Computed values

PBE0-D3(BJ)/SMD//B3LYP-D4 predicts that acid hydrolysis of the Si–N bond in the silicon nitride cluster model Si(NH2)3-NH2 by H3O⁺ in aqueous solution (4 further explicit waters, etchant at 1 mol/L, associative path) (remark: this method missed its lab check; ωB97M-V's Si-N barriers are far below those from measured etch rates) has a Gibbs free energy barrier at 25 °C (largest rise from the reactants or any preceding minimum) of 39.7 kJ mol⁻¹ and a log10 of the pseudo-first-order Eyring rate constant per bond in s⁻¹ at 25 °C and 1 mol/L etchant of 5.8.
LC-ωPBE-D3(BJ)/SMD//B3LYP-D4 gives Si–Si bond breaking by F⁻ attack on Si(SiH3)F2-SiH3 in water (cluster model for Si) (1 further explicit water, etchant at 1 mol/L, associative path) (remark: this method missed its lab check; rough, as its top isn't a saddle; with so few waters the barrier may be far off) a Gibbs free energy barrier at 25 °C (largest rise from the reactants or any preceding minimum) of 82.9 kJ mol⁻¹ and a log10 of the pseudo-first-order Eyring rate constant per bond in s⁻¹ at 25 °C and 1 mol/L etchant of -1.7.
ωB97M-V/SMD//B3LYP-D4 predicts that HF2⁻-mediated aqueous-phase cleavage of the Si-O bond at Si(OH)2-O in the ring Si(OH)2O(SiH2O)4, standing for SiO2 (3 further explicit waters, etchant at 1 mol/L, associative path) (remark: this method missed its lab check; rough, as its top isn't a saddle) has a Gibbs free energy barrier at 25 °C (largest rise from the reactants or any preceding minimum) of 38.7 kJ mol⁻¹, a log10 of the pseudo-first-order Eyring rate constant per bond in s⁻¹ at 25 °C and 1 mol/L etchant of 6.0 and a log10 k_Eyring (second order, per bond, k in L mol⁻¹ s⁻¹, dilute limit, 25 °C) of 6.0.
PBE0-D3(BJ)/SMD//B3LYP-D4 gives oxidation by aqueous H2O2 of the Ge–H bond in SiGe modeled as a Ge(SiH3)(OH)2–H cluster (3 further explicit waters, etchant at 1 mol/L, an alternative to the lowest path found, one-step oxidation) (remark: this method missed its lab check; ωB97M-V's barriers for Ge and SiGe are far above those from measured etch rates) a Gibbs free energy barrier at 25 °C (largest rise from the reactants or any preceding minimum) of 124.4 kJ mol⁻¹.
PBE0-D3(BJ)/SMD//B3LYP-D4 gives the aqueous oxidation of the Si-As bond of SiF3-AsH2 (a cluster model of arsenic-doped silicon) by HO2⁻ (3 further explicit waters, etchant at 1 mol/L, multistep oxidation) (remark: this method missed its lab check) a Gibbs free energy barrier at 25 °C (largest rise from the reactants or any preceding minimum) of 29.0 kJ mol⁻¹ and a log10 of the pseudo-first-order Eyring rate constant per bond in s⁻¹ at 25 °C and 1 mol/L etchant of 7.7.
LC-ωPBE-D3(BJ)/SMD//B3LYP-D4 predicts that Si cluster model SiH(SiH3)2-H undergoing Si-H oxidation by aqueous HO2⁻ (6 further explicit waters, etchant at 1 mol/L, multistep oxidation) (remark: this method missed its lab check) has a Gibbs free energy barrier at 25 °C (largest rise from the reactants or any preceding minimum) of 112.7 kJ mol⁻¹ and a log10 of the pseudo-first-order Eyring rate constant per bond in s⁻¹ at 25 °C and 1 mol/L etchant of -6.9.
r2SCAN-D4/SMD//B3LYP-D4 gives the aqueous cleavage of the Ti-N bond of Ti(NH2)3-NHTi(NH2)3 (a cluster model of a nitrogen-rich nitride of Ti) by acid hydrolysis with H3O⁺ (3 further explicit waters, etchant at 1 mol/L, hydrolysis) (remark: this method missed its lab check; the metal has fewer neighbors than in many solids, so may react far more easily than its film; the metal may hold too few waters; ωB97M-V's barriers on metals are below measured ones; forms with a further bridge, which can be much lower, were left out) a Gibbs free energy barrier at 25 °C (largest rise from the reactants or any preceding minimum) of 37.7 kJ mol⁻¹ and a log10 of the pseudo-first-order Eyring rate constant per bond in s⁻¹ at 25 °C and 1 mol/L etchant of 6.2.
ωB97M-V/SMD//B3LYP-D4 predicts that the wet-etch step in which aqueous OH⁻ breaks the Si-N bond of the SiBN cluster model SiF3-NHBH2 (3 further explicit waters, etchant at 1 mol/L, an alternative to the lowest path found, associative path) (remark: this method missed its lab check; ωB97M-V's Si-N barriers are far below those from measured etch rates) has a Gibbs free energy barrier at 25 °C (largest rise from the reactants or any preceding minimum) of 98.8 kJ mol⁻¹.